Simulation summary

intermetallic CaZn2Ga3 (space group P6/mmm, #191)
functional: r²SCAN
volume: 18.6 A^3/atom

intermetallic YMg3Ga2 (space group Immm, #71)
functional: r²SCAN
volume: 21.7 A^3/atom

ReHgO4Cl (space group C2/m, #12)
functional: r2SCAN+rVV10
volume: 18.8 A^3/atom

hafnium niobium indium carbide HfNbInC (space group P-3m1, #164)
functional: r²SCAN
volume: 16.7 A^3/atom